When the sublimation Ti2(C6H18N4Si)2(NMe2)4(s) → Ti2(C6H18N4Si)2(NMe2)4(g) (C6H18N4Si has SMILES CN(C)[Si]([N-2])(N(C)C)N(C)C) (crystalline molecular solid, P-1 symmetry, primitive-cell Z = 1) is calculated with r2SCAN-D4//rev-vdW-DF2 (remark: the same calculation in rev-vdW-DF2 missed its lab check on differences between like compounds), the static-lattice sublimation energy is 148.4 kJ/mol, the subl. enthalpy (298 K) is 145.6 kJ/mol and the D4 vdW part of the vibrationless sublimation energy is 111.4 kJ/mol.
We ran r2SCAN-D4//rev-vdW-DF2 on the sublimation In2(C2H7N2)2(Me)4(s) → In2(C2H7N2)2(Me)4(g) (C2H7N2 has SMILES CN(C)[NH-]) (molecular crystal, space group P-1, 1 formula unit per primitive cell, hypothetical packing copied from the Ga analogue) (remark: the same calculation in rev-vdW-DF2 missed its lab check on differences between like compounds; the real compound may be bridged, and far less volatile) and found that its static-lattice sublimation energy is 97.9 kJ/mol, its subl. enthalpy (298 K) is 91.9 kJ/mol and its D4 vdW part of the vibrationless sublimation energy is 59.7 kJ/mol.